Computed values

r2SCAN run on NiSi (MnP-type), (110) twin boundary, Mn on Ni site, X_Ni substitutional at the GB, distance to GB plane 2.9 Å, one X atom per 0.68 nm² (remark: not checked against measurements) finished: segregation energy from a substitutional site in bulk NiSi (negative if bound) = -0.06 eV